When the Ge dangling bond backed by Si_2Ge, with added F, in the interface region of SiO2 on a strain-relaxed Si0.75Ge0.25(001) substrate (1.4 Å deep in Si0.75Ge0.25, measured from interface 1) is calculated with HISS (remark: one site in one model; the site was built around H, so may be tight; a lower structure may be missing; not checked against measurements), the passivation reaction energy (negative if exothermic) exchanging atoms with F2 molecules (Fermi level at mid-gap of Si0.75Ge0.25) is -3.92 eV and the passivation reaction energy (negative if exothermic) from HF, releasing 1/2 H2 (Fermi level at mid-gap of Si0.75Ge0.25) is -0.88 eV. We ran DFT (r2SCAN) on a •N≡Ga3 dangling bond with an added F, near the interface of Si3N4 on polar-face GaN (interface 2 (Si3N4 on N-polar GaN(000-1)), 1.0 Å into the GaN) (remark: one site in one model; the site was built around H, so may be tight; a lower structure may be missing; the passivant doesn't stay bonded at the defect; the defect moves or rebonds away from this site; its depth differs with its charge; not checked against measurements) and found that its passivation reaction energy (negative if exothermic) exchanging atoms with F2 molecules (Fermi level at mid-gap of GaN) is -2.54 eV and its passivation reaction energy (negative if exothermic) from HF, releasing 1/2 H2 (Fermi level at mid-gap of GaN) is 0.28 eV. When C_O with added F near the a-Al2O3/a-InGaZnO4 interface (at a depth of 6.3 Å in amorphous InGaZnO4 from interface 2) is calculated with DFT (r2SCAN) (remark: one site in one model; includes a wider rearrangement of the stack; a lower state of another sort isn't counted; an unsure charge correction; its depth differs with its charge; not checked against measurements), the passivation reaction energy (negative if exothermic) exchanging atoms with F2 molecules (Fermi level at mid-gap of amorphous InGaZnO4) is -2.44 eV and the passivation reaction energy (negative if exothermic) from HF, releasing 1/2 H2 (Fermi level at mid-gap of amorphous InGaZnO4) is 0.38 eV. When an O vacancy with added 2 F near the interface of amorphous Al2O3 on monolayer MoS2 (1.5 Å into the amorphous Al2O3 from interface 1) is calculated with HISS (remark: one site in one model; includes a wider rearrangement of the stack; a lower structure may be missing; not checked against measurements), the passivation reaction energy (negative if exothermic) exchanging atoms with F2 molecules (Fermi level at mid-gap of monolayer MoS2) is -7.20 eV and the passivation reaction energy (negative if exothermic) from 2 HF, releasing H2 (Fermi level at mid-gap of monolayer MoS2) is -1.12 eV. We ran hybrid DFT (HSE06) on a Ga DB (N_3 back-bonds) with added F near the SiO2/GaN(1-100) interface (0.6 Å deep in GaN, measured from interface 1) (remark: one site in one model; the site was built around H, so may be tight; a lower structure may be missing; not checked against measurements) and found that its passivation reaction energy (negative if exothermic) exchanging atoms with F2 molecules (Fermi level at mid-gap of GaN) is -3.02 eV and its passivation reaction energy (negative if exothermic) from HF, releasing 1/2 H2 (Fermi level at mid-gap of GaN) is -0.12 eV. We ran DFT (r2SCAN) on V_O + F near the interface of a-HfO2 on a-Al2O3 (at a depth of 0.9 Å in amorphous HfO2 from interface 1) (remark: one site in one model; the defect moves or rebonds away from this site; a lower structure may be missing; not checked against measurements) and found that its passivation reaction energy (negative if exothermic) exchanging atoms with F2 molecules (Fermi level at mid-gap of amorphous HfO2) is -4.67 eV and its passivation reaction energy (negative if exothermic) from HF, releasing 1/2 H2 (Fermi level at mid-gap of amorphous HfO2) is -1.86 eV. We ran hybrid DFT (HSE06) on V_O–2F complex near the interface of a-HfO2 on a-SiO2 (at a depth of 0.8 Å in amorphous SiO2 from interface 1) (remark: one site in one model; not checked against measurements) and found that its passivation reaction energy (negative if exothermic) exchanging atoms with F2 molecules (Fermi level at mid-gap of amorphous HfO2) is -7.28 eV and its passivation reaction energy (negative if exothermic) from 2 HF, releasing H2 (Fermi level at mid-gap of amorphous HfO2) is -1.47 eV. We ran DFT (r2SCAN) on the nitrogen vacancy with an added fluorine atom near the interface of Al2SiO5 deposited on GaN(0001) (interface 2 (Al2SiO5 on N-polar GaN(000-1)), 0.8 Å into the GaN) (remark: one site in one model; includes a wider rearrangement of the stack; not checked against measurements) and found that its passivation reaction energy (negative if exothermic) exchanging atoms with F2 molecules (Fermi level at mid-gap of GaN) is -4.53 eV and its passivation reaction energy (negative if exothermic) from HF, releasing 1/2 H2 (Fermi level at mid-gap of GaN) is -1.72 eV.